First-principles data

formula	space group	method	result
tetragonal Na$_4$PbNiO$_3$	P4/mmm	r2SCAN	energy of formation -1.08 eV/atom
monoclinic Li$_2$Mn$_3$Si$_3$O$_{10}$ (10$\bar{1}$) surface	C2/c	r2SCAN	surface energy 0.80 J/m2